DFT results

1. VN (vanadium nitride) [P-6m2, hexagonal], solute Hf atoms, chemical-potential range limited by precipitation of the pure elements or by vacancies forming spontaneously, without other compounds as competing phases: RPBE on r2SCAN geometries (remark: the same calculation in r2SCAN missed its lab check; this route is in doubt) equilibrium activation energy for diffusion by the V vacancy mechanism, relative to its most stable site (V-rich limit) 5.89 eV, equilibrium activation energy for diffusion by the V vacancy mechanism, relative to its most stable site (N-rich limit) 3.94 eV
2. V₂N (divanadium nitride) [P-31m, trigonal], solute Os atoms, chemical-potential range limited by precipitation of the pure elements or by vacancies forming spontaneously, without other compounds as competing phases: optB86b-vdW on r2SCAN geometries (remark: the same calculation in r2SCAN missed its lab check) equilibrium activation energy for diffusion by the V vacancy mechanism, relative to its most stable site (V-rich limit) 5.28 eV, equilibrium activation energy for diffusion by the V vacancy mechanism, relative to its most stable site (N-rich limit) 3.64 eV